Computed values

With r2SCAN+rVV10 with HSE06 band edges, we obtain for the Ca<sub>2</sub>Ga<sub>2</sub>O<sub>5</sub>(010)/FeAs<sub>2</sub>(010) heterojunction a valence offset (film less substrate) of -2.32 eV and a conduction offset (film less substrate) of 0.356 eV.
With r2SCAN+rVV10 with HSE06 band edges, we obtain for the ScVO<sub>4</sub>(100)/TiS<sub>2</sub>(0001) heterojunction a valence offset (film less substrate) of -2.54 eV and a conduction offset (film less substrate) of 0.985 eV.